Computed values

- 10H-ZnS (P6_3mc), +3% uniaxial strain along [11-20], other dimensions held: PBEsol mean nearest-neighbor separation 2.335 angstrom, shortest S–neighbor distance in the first coordination shell 2.334 angstrom, longest S bond length in the first coordination shell 2.350 angstrom
- S1 Se1 Sn1, atomically thin sheet, +0.8% biaxial strain in its plane: PBEsol mean nearest-neighbor separation 2.631 angstrom, distance between the outermost atomic planes 3.040 angstrom, shortest S–neighbor distance in the first coordination shell 2.602 angstrom, longest S bond length in the first coordination shell 2.602 angstrom
- trigonal ordered Cd0.5Zn0.5O (P3m1), -2.25% biaxial strain in the (0001) plane, other dimensions held: PBE mean nearest-neighbor separation 2.031 angstrom, shortest O–neighbor distance in the first coordination shell 1.940 angstrom, longest O bond length in the first coordination shell 2.185 angstrom
- Al1 S4 V1, atomically thin sheet: PBEsol mean nearest-neighbor separation 2.343 angstrom, distance between the outermost atomic planes 2.837 angstrom, unit cell dimension a 3.196 angstrom, lattice parameter b 5.843 angstrom, average S-site bond length (3 nearest neighbors) 2.360 angstrom